Simulation summary

Ag₃Pt₈Y [No. 160] by r2SCAN => absorption of a small sphere in water (400 to 700 nm) 19 μm²/μm³, absorption of a small sphere in water (700 to 1350 nm) 3.9 μm²/μm³
Al₆GaZn₅ [No. 10] by r2SCAN => absorption of a small sphere in water (400 to 700 nm) 4.3 μm²/μm³, absorption of a small sphere in water (700 to 1350 nm) 1.0 μm²/μm³
ZnF3 [R-3c] by r2SCAN => absorption of a small sphere in water (400 to 700 nm) 59 μm²/μm³, absorption of a small sphere in water (700 to 1350 nm) 18 μm²/μm³
NiY₂N₂ [No. 139] by r2SCAN => absorption of a small sphere in water (400 to 700 nm) 20 μm²/μm³, absorption of a small sphere in water (700 to 1350 nm) 12 μm²/μm³